DFT results

r2SCAN+U predicts that SmCrTeO6 (space group #163) has a rms displacement along one axis at 0 K (Sm) of 0.033 Å, a rms displacement along one axis at 0 K (Cr) of 0.036 Å, a rms displacement along one axis at 0 K (Te) of 0.028 Å and a rms displacement along one axis at 0 K (O) of 0.054 Å.

r2SCAN+U predicts that LiFeSi2O6 (space group P21/c) has a rms displacement along one axis at 0 K (Li) of 0.090 Å, a rms displacement along one axis at 0 K (Fe) of 0.039 Å, a rms displacement along one axis at 0 K (Si) of 0.040 Å and a rms displacement along one axis at 0 K (O) of 0.056 Å.

r2SCAN+U predicts that β-diiron trioxide has a rms displacement along one axis at 0 K (Fe) of 0.038 Å and a rms displacement along one axis at 0 K (O) of 0.053 Å.

r2SCAN meta-GGA gives barium monofluoride (space group #70) a rms displacement along one axis at 0 K (Ba) of 0.044 Å and a rms displacement along one axis at 0 K (F) of 0.073 Å.

r2SCAN meta-GGA gives ZrOs (space group Pm-3m) a rms displacement along one axis at 0 K (Zr) of 0.032 Å and a rms displacement along one axis at 0 K (Os) of 0.027 Å.

r2SCAN+rVV10 gives ordered BaSe0.5S0.5 (space group #166) a rms displacement along one axis at 0 K (Ba) of 0.040 Å, a rms displacement along one axis at 0 K (Se) of 0.046 Å and a rms displacement along one axis at 0 K (S) of 0.057 Å.

r2SCAN meta-GGA predicts that Sr4SnO6 (space group #167) has a rms displacement along one axis at 0 K (Sr) of 0.040 Å, a rms displacement along one axis at 0 K (Sn) of 0.030 Å and a rms displacement along one axis at 0 K (O) of 0.059 Å.

r2SCAN+U gives HoCu3Fe4O12 (space group Im-3) a rms displacement along one axis at 0 K (Ho) of 0.038 Å, a rms displacement along one axis at 0 K (Cu) of 0.036 Å, a rms displacement along one axis at 0 K (Fe) of 0.038 Å and a rms displacement along one axis at 0 K (O) of 0.054 Å.

r2SCAN meta-GGA gives PbCl2-type calcium difluoride a rms displacement along one axis at 0 K (Ca) of 0.048 Å and a rms displacement along one axis at 0 K (F) of 0.063 Å.

r2SCAN+U+rVV10 predicts that CsVBr3 (space group #194) has a rms displacement along one axis at 0 K (Cs) of 0.052 Å, a rms displacement along one axis at 0 K (V) of 0.048 Å and a rms displacement along one axis at 0 K (Br) of 0.050 Å.

r2SCAN+rVV10 predicts that Cs2KAs (space group #194) has a rms displacement along one axis at 0 K (Cs) of 0.054 Å, a rms displacement along one axis at 0 K (K) of 0.074 Å and a rms displacement along one axis at 0 K (As) of 0.056 Å.

r2SCAN+rVV10 predicts that K2YbMgBi2 (space group #115) has a rms displacement along one axis at 0 K (K) of 0.070 Å, a rms displacement along one axis at 0 K (Yb) of 0.038 Å, a rms displacement along one axis at 0 K (Mg) of 0.065 Å and a rms displacement along one axis at 0 K (Bi) of 0.038 Å.

r2SCAN meta-GGA gives Ca4Ta2O9 (space group #14) a rms displacement along one axis at 0 K (Ca) of 0.048 Å, a rms displacement along one axis at 0 K (Ta) of 0.027 Å and a rms displacement along one axis at 0 K (O) of 0.057 Å.

r2SCAN meta-GGA gives DyCo2Si2 (space group #139) a rms displacement along one axis at 0 K (Dy) of 0.031 Å, a rms displacement along one axis at 0 K (Co) of 0.037 Å and a rms displacement along one axis at 0 K (Si) of 0.044 Å.

r2SCAN+U gives α-chromium sesquioxide a rms displacement along one axis at 0 K (Cr) of 0.035 Å and a rms displacement along one axis at 0 K (O) of 0.049 Å.

r2SCAN meta-GGA predicts that MgMnTiS4 (space group #74) has a rms displacement along one axis at 0 K (Mg) of 0.059 Å, a rms displacement along one axis at 0 K (Mn) of 0.052 Å, a rms displacement along one axis at 0 K (Ti) of 0.053 Å and a rms displacement along one axis at 0 K (S) of 0.053 Å.

r2SCAN meta-GGA gives YAg2ScO4 (space group P-3m1) a rms displacement along one axis at 0 K (Ag) of 0.047 Å, a rms displacement along one axis at 0 K (Y) of 0.039 Å, a rms displacement along one axis at 0 K (Sc) of 0.044 Å and a rms displacement along one axis at 0 K (O) of 0.055 Å.

r2SCAN+U predicts that CoGa(BO3)2 (space group #148) has a rms displacement along one axis at 0 K (Co) of 0.032 Å, a rms displacement along one axis at 0 K (Ga) of 0.035 Å, a rms displacement along one axis at 0 K (B) of 0.049 Å and a rms displacement along one axis at 0 K (O) of 0.049 Å.

r2SCAN+rVV10 gives FrGeCl3 (space group #160) a rms displacement along one axis at 0 K (Fr) of 0.049 Å, a rms displacement along one axis at 0 K (Ge) of 0.049 Å and a rms displacement along one axis at 0 K (Cl) of 0.072 Å.

r2SCAN meta-GGA predicts that Al2SeO6 (space group Pnnm) has a rms displacement along one axis at 0 K (Al) of 0.042 Å, a rms displacement along one axis at 0 K (Se) of 0.030 Å and a rms displacement along one axis at 0 K (O) of 0.048 Å.

r2SCAN meta-GGA predicts that Fe3Ge (space group #221) has a rms displacement along one axis at 0 K (Fe) of 0.041 Å and a rms displacement along one axis at 0 K (Ge) of 0.038 Å.

r2SCAN meta-GGA gives Mn2AlCr3Se8 (space group #166) a rms displacement along one axis at 0 K (Mn) of 0.047 Å, a rms displacement along one axis at 0 K (Al) of 0.054 Å, a rms displacement along one axis at 0 K (Cr) of 0.042 Å and a rms displacement along one axis at 0 K (Se) of 0.041 Å.

r2SCAN meta-GGA gives B2 HfRh a rms displacement along one axis at 0 K (Hf) of 0.032 Å and a rms displacement along one axis at 0 K (Rh) of 0.047 Å.

r2SCAN meta-GGA gives NaTbO2 (space group #141) a rms displacement along one axis at 0 K (Na) of 0.067 Å, a rms displacement along one axis at 0 K (Tb) of 0.030 Å and a rms displacement along one axis at 0 K (O) of 0.056 Å.